Calculated properties

Crystal & System & Functional & Shortest bond from adsorbate S to surface Ru [Å] \\
\hline
HexSH adsorbed on Ru(0001), with a quarter layer of O in hcp hollows (2×2) & molecular adsorption, coverage 0.99 nm⁻² & vdW-DF2 & 2.55 \\
thiophene adsorbed on bare RuO2(110) & molecular adsorption, coverage 0.85 nm⁻² & rev-vdW-DF2 & 2.42 \\